Computed values

## a shorted capacitor of polar (Pca21) HfO2 (111) between Ru(0001) electrodes, 6 cation planes thick, hcp Ru strained to fit the film, abrupt single-domain model, polarization counted from cubic fluorite, with 1/2 O added and 1/2 H added for each outermost cation at its top interface, polarized toward the top interface, at the interface that the polarization points toward
r²SCAN+rVV10 results
remark: not checked against measurements
areal density of H(film)–Ru(electrode) contacts: 8.9 per nm²
closest H(film)···Ru(electrode) contact: 1.69 Å
avg. contact length, film H to electrode Ru: 1.80 Å
areal density of O(film)–Ru(electrode) contacts: 20.1 per nm²
closest O(film)···Ru(electrode) contact: 1.96 Å
avg. contact length, film O to electrode Ru: 2.16 Å